cluster of 2 Co atoms on the bare RuAl(110) surface, most stable flat-lying geometry / DFT (PBEsol) / min. d(Co–Co), intracluster 2.57 angstrom / d_min(Al_surf) 2.29 angstrom / cluster charge by Bader (QTAIM) partitioning -0.48 e / Hirshfeld-partitioned net spin moment on the supported cluster 3.4 μ_B / cluster–substrate binding energy excluding the relaxation of the detached cluster (positive = bound) 7.48 eV